With HSE06 on r2SCAN geometries, we obtain for In₂O₃:Te (Ia-3, [Te] = 9.5×10²⁰ cm⁻³, 3.12% of In sites) (periodic array of neutral dopants, site beside 6 O, at the undoped r2SCAN lattice, site symmetry 3, no spin-orbit coupling) (remark: not checked against measurements; another form is close in energy, and other methods may prefer it) a VBM energy of the doped crystal relative to the pristine VBM, after alignment at the host cores of -0.045 eV, an unfolded spectral weight of the valence band maximum of 92 %, a Te contribution to the valence band maximum of 0.2 %, a CBM shift upon doping, with host-core alignment of 0.239 eV, a conduction-band-edge spectral weight after doping of 74 % and a Te character of the CBM of 6.9 %. Calculations on 3C-SiC (F-43m) with Ti on 3.12% of the Si sites (1.5×10²¹ cm⁻³) (periodic array of neutral dopants, at the undoped r2SCAN lattice, no spin-orbit coupling) with r²SCAN (remark: not checked against measurements) yield a VBM energy of the doped crystal relative to the pristine VBM, after alignment at the host cores of -0.102 eV, an unfolded spectral weight of the valence band maximum of 97 %, a Ti contribution to the valence band maximum of 2.6 %, a CBM shift upon doping, with host-core alignment of 0.009 eV, a conduction-band-edge spectral weight after doping of 91 % and a Ti character of the CBM of 6.5 %. Calculations on InAs (F-43m) with F on 3.12% of the As sites (5.6×10²⁰ cm⁻³) (periodic array of neutral dopants, at the undoped r2SCAN+rVV10 lattice, site symmetry mm2, no spin-orbit coupling) with r²SCAN (remark: not checked against measurements) yield a VBM energy of the doped crystal relative to the pristine VBM, after alignment at the host cores of -0.081 eV, an unfolded spectral weight of the valence band maximum of 85 %, a F contribution to the valence band maximum of 0.3 %, a CBM shift upon doping, with host-core alignment of 0.326 eV, a conduction-band-edge spectral weight after doping of 68 % and a F character of the CBM of 0.4 %. Calculations on CdTe (F-43m) with In on 3.12% of the Cd sites (4.5×10²⁰ cm⁻³) (periodic array of neutral dopants, at the undoped r2SCAN+rVV10 lattice, no spin-orbit coupling) with r²SCAN (remark: not checked against measurements; its carriers are neither clearly free nor bound) yield a VBM energy of the doped crystal relative to the pristine VBM, after alignment at the host cores of -0.019 eV, an unfolded spectral weight of the valence band maximum of 99 %, an In contribution to the valence band maximum of 0.2 % and an energy of the minority-spin valence band edge relative to the majority-spin edge of 0.007 eV. With LAK on r2SCAN+rVV10 geometries, we obtain for γ-InSe:Ge (R3m) with 6.25% of In replaced by Ge (1.1 × 10^21 cm^-3) (bulk layered crystal, periodic array of neutral dopants, site beside 3 Se and 1 In (in its layer's upper half, along z), at the undoped r2SCAN+rVV10 lattice, site symmetry 3m, no spin-orbit coupling) (remark: not checked against measurements; another form is close in energy, and other methods may prefer it; its carriers are neither clearly free nor bound) a VBM energy of the doped crystal relative to the pristine VBM, after alignment at the host cores of -0.039 eV, an unfolded spectral weight of the valence band maximum of 99 %, a Ge contribution to the valence band maximum of 1.2 % and an energy of the minority-spin valence band edge relative to the majority-spin edge of 0.020 eV. Calculations on BP (F-43m) with 6.25% of the B atoms replaced by Si (2.7×10²¹ cm⁻³) (periodic array of neutral dopants, at the undoped r2SCAN lattice, no spin-orbit coupling) with HSE06 on r2SCAN geometries (remark: not checked against measurements) yield a VBM energy of the doped crystal relative to the pristine VBM, after alignment at the host cores of -0.085 eV, an unfolded spectral weight of the valence band maximum of 99 %, a Si contribution to the valence band maximum of 2.5 %, a CBM shift upon doping, with host-core alignment of -0.265 eV, a conduction-band-edge spectral weight after doping of 98 % and a Si character of the CBM of 5.9 %. With TASK on r2SCAN geometries, we obtain for Ga_Cd-doped wurtzite CdS (P63mc, 2.78% of Cd sites, 5.5×10²⁰ cm⁻³) (periodic array of neutral dopants, at the undoped r2SCAN+rVV10 lattice, no spin-orbit coupling) (remark: not checked against measurements) a VBM energy of the doped crystal relative to the pristine VBM, after alignment at the host cores of -0.036 eV, an unfolded spectral weight of the valence band maximum of 94 %, a Ga contribution to the valence band maximum of 0.1 %, a CBM shift upon doping, with host-core alignment of -0.154 eV, a conduction-band-edge spectral weight after doping of 93 % and a Ga character of the CBM of 5.8 %. With HSE06 on r2SCAN geometries, we obtain for I-doped SnO₂ (P42/mnm, 2.08% of O sites substituted, 1.1×10²¹ cm⁻³) (periodic array of neutral dopants, at the undoped r2SCAN lattice, site symmetry m, no spin-orbit coupling) (remark: not checked against measurements; another form is close in energy, and other methods may prefer it) a VBM energy of the doped crystal relative to the pristine VBM, after alignment at the host cores of -0.106 eV, an unfolded spectral weight of the valence band maximum of 77 %, an I contribution to the valence band maximum of 3.1 %, a CBM shift upon doping, with host-core alignment of -0.081 eV, a conduction-band-edge spectral weight after doping of 96 % and an I character of the CBM of 2.1 %. Calculations on aluminum-doped CdTe (F-43m) with a dopant concentration of 9.0×10²⁰ atoms/cm³ (6.25% of the cadmium replaced) (periodic array of neutral dopants, at the undoped r2SCAN+rVV10 lattice, no spin-orbit coupling) with HSE06 on r2SCAN geometries (remark: not checked against measurements) yield a VBM energy of the doped crystal relative to the pristine VBM, after alignment at the host cores of -0.111 eV, an unfolded spectral weight of the valence band maximum of 95 %, an Al contribution to the valence band maximum of 0.2 %, a CBM shift upon doping, with host-core alignment of -0.187 eV, a conduction-band-edge spectral weight after doping of 97 % and an Al character of the CBM of 4.0 %. With LAK on r2SCAN geometries, we obtain for beryllium-doped AlSb (F-43m) with a dopant concentration of 5.4×10²⁰ atoms/cm³ (3.12% of the aluminum replaced) (periodic array of neutral dopants, at the undoped r2SCAN+rVV10 lattice, no spin-orbit coupling) (remark: not checked against measurements) a VBM energy of the doped crystal relative to the pristine VBM, after alignment at the host cores of 0.076 eV, an unfolded spectral weight of the valence band maximum of 99 %, a Be contribution to the valence band maximum of 0.7 %, a CBM shift upon doping, with host-core alignment of 0.054 eV, a conduction-band-edge spectral weight after doping of 99 % and a Be character of the CBM of 0.5 %. Calculations on 4H-SiC (P63mc) with a substitutional Ti concentration of 1.3×10²¹/cm³ (2.78% of Si lattice sites) (periodic array of neutral dopants, site beside 4 C (quasi-cubic), at the undoped r2SCAN lattice, site symmetry 3m, no spin-orbit coupling) with TASK on r2SCAN geometries (remark: not checked against measurements; another form is close in energy, and other methods may prefer it) yield a VBM energy of the doped crystal relative to the pristine VBM, after alignment at the host cores of -0.081 eV, an unfolded spectral weight of the valence band maximum of 95 %, a Ti contribution to the valence band maximum of 1.2 %, a CBM shift upon doping, with host-core alignment of -0.072 eV, a conduction-band-edge spectral weight after doping of 80 % and a Ti character of the CBM of 42 %. With LAK on r2SCAN geometries, we obtain for manganese-doped InP (F-43m) with a dopant concentration of 6.1×10²⁰ atoms/cm³ (3.12% of the indium replaced) (periodic array of neutral dopants, at the undoped r2SCAN+rVV10 lattice, site symmetry -43m, no spin-orbit coupling) (remark: not checked against measurements) a VBM energy of the doped crystal relative to the pristine VBM, after alignment at the host cores of 0.094 eV, an unfolded spectral weight of the valence band maximum of 78 %, a Mn contribution to the valence band maximum of 9.4 %, an energy of the minority-spin valence band edge relative to the majority-spin edge of -0.315 eV, a CBM shift upon doping, with host-core alignment of 0.060 eV and a conduction-band-edge spectral weight after doping of 98 %.